Computed values

Compound  Space group  System  Functional  Remark  M_tot per cell [μ_B]  Highest spin moment of any atom [μ_B]
In3GaP3Sb  Pm  neutral In interstitial, 32-atom cell  DFT (PBEsol)  doubtful  0.300  0.033